DFT results

| Crystal | Symmetry | Case | Theory | e²Qq/h of ³³S [MHz] | Nuclear quadrupole coupling asymmetry η | net spin within the atom's Voronoi cell [electrons] | s-orbital spin population in the atom's PAW sphere [electrons] | Site-projected net spin of p character (PAW sphere) [electrons] | d contribution to the site's PAW-sphere spin magnetisation [electrons] |
|---|---|---|---|---|---|---|---|---|---|
| 4H-SiC | #186 | nearest-neighbor C_i–S_C pair, 4H polytype, charge +1, spin 1/2, on the hexagonal site of C, about C1 symmetry, nucleus: S with 4 Si at 2.14 to 2.20 Å, part of the defect, 2.68 Å from the atom with the most spin | HSE | 4.88 | 0.43 | 0.021 | 0.004 | 0.008 | 0.003 |